We ran vdW-DF2 on Fe substituting for Ru in Ru2Ni3PtAl6 (space group P4/mmm) (1 in 8) and found that its density of states N(E) averaged over approximately E_F ± 0.4 eV is 0.402 states/eV per atom.

We ran HSE06 on Ca2PdNi3As4 (space group P-4m2) and found that its density of states N(E) averaged over approximately E_F ± 0.4 eV is 0.405 states/eV per atom.

We ran N12 on Sn substituting for Al in Zr3In2Al (space group P4/mmm) (1 in 4) (remark: doubtful: it includes the strain energy of another functional's geometry) and found that its substitution energy E_sub is -0.31 eV.

We ran HSE06 on a (101)-oriented Sr2PdGa10 surface (space group #139) (4.3 Å film) (remark: doubtful: it includes the strain energy of another functional's geometry) and found that its surface energy per unit area is 0.85 J/m^2.

We ran HSE06 on a (001)-oriented Ca3CrN3 surface (space group #63) (5.0 Å film) and found that its largest local spin magnetic moment μ_spin is 0.110 Bohr magnetons.

We ran HSE06 on a neutral vacant N site (VN) (site 2 of 4) in Ga2AlN2As (space group #6) (24-atom cell) and found that its density of states N(E) averaged over approximately E_F ± 0.4 eV is 0.083 states/eV per atom.

When a (11-20)-oriented BaInTeO6 surface (space group #149) (5.5 Å film) is calculated with HISS, the work function φ is 8.16 eV.

We ran r2SCAN on a neutral vacant Nb site (VNb) in Nb2Ni3Si (space group #166) (24-atom cell) and found that its average outward breathing displacement of the defect's nearest neighbours is -0.041 Å and its max. displacement of host atoms is 0.217 Å.

When TiIr2Ga (space group #139) is calculated with r²SCAN+SOC, the density of states N(E) averaged over approximately E_F ± 0.4 eV is 0.264 states/eV per atom.

When Sb substituting for Si (SbSi) (6-fold site) in TiTaSi (space group #157) (1 in 9) is calculated with r2SCAN, the substitution energy E_sub is 2.12 eV.

When Cd2Zn3S4Se (space group I-4m2) is calculated with r2SCAN, the calculated energy gap is 1.90 eV.

When ordered Ba2PdTe0.5S0.5 (space group #74) is calculated with vdW-DF-cx (remark: doubtful: it includes the strain energy of another functional's geometry), the mixing enthalpy with respect to Imma Ba2PdS and Imma Ba2PdTe is 43.33 meV per atom.